## out-diffusion of S toward the ferromagnetic Ni(100) surface, 1.8 S nm⁻², emergence from the most stable subsurface site (2.15–4.3 Å deep) to the most stable surface site
rev-vdW-DF2 results
remark: not checked against measurements; a host atom moved far off its site; rough, as the saddle is mainly a motion of other atoms; the saddle leads to a state with a displaced host atom
zero-point vibrational energy (ZPVE) correction to the barrier height: -0.02 eV
prefactor of the rate constant at 300 °C: 5.9e+12 s⁻¹